Compound	Space group	System	Theory	Remark	Result
4-layer stack of BN in Ab Bc Cb Ac stacking	-	site order: bottom to top, uppercase = anion	optB86b-vdW	not checked against measurements	in-plane lattice parameter a constrained to the monolayer value 2.510 Å; interlayer binding energy per interface 25.24 meV Å⁻²; potential step (top vacuum minus bottom vacuum) 0.0 mV; 2D polarization P_z (+z upward, normal to the layers) 0.000 pC/m
bare W(110) surface	-	reaction HfCl4 → HfCl3* + Cl* at a full inhibitor layer of trimethoxy(propyl)silane (bound by Si(nPr)(OMe)3 → SiC5H13O2* + CH2O* + ½ H2; 2.0 per nm²), 10 Pa gas pressure, 1.48 nm² cell	transition-state theory on rev-vdW-DF2//r2SCAN+rVV10	not checked against measurements; a lower path may exist; from a constrained structure, not a true saddle; the inhibitors move aside, over an unknown barrier; the product can fall back, so it assumes a further step that takes 1 s; the top may be a constrained point on the way into the layer; with estimated vibrations	base-10 logarithm of the per-site net rate in s⁻¹ at 150 °C, assuming no competing reactions -6.3; base-10 logarithm of the per-site net rate in s⁻¹ at 250 °C, assuming no competing reactions -5.1; base-10 logarithm of the per-site net rate in s⁻¹ at 350 °C, assuming no competing reactions -5.3
H dissociation step AlH(N(CH₃)₂)(ad) → Al(N(CH₃)₂)(ad) + H(ad) on the Al/Co-terminated CoAl(110) slab	-	-	harmonic transition-state theory on optB88-vdW//rev-vdW-DF2	the same calculation in rev-vdW-DF2 missed its lab check on barriers	log10(k_rev/s⁻¹) at 300 °C, per site at unit coverages 12.0
CuS2	Pa-3	r2SCAN structure	HSE06 + Boltzmann transport with a constant mean free path	the same calculation in r2SCAN missed its lab check	ordinary Hall effect (OHE) coefficient at 295 K (weak field, negative for electrons) 1.95 ×10⁻¹⁰ m³/C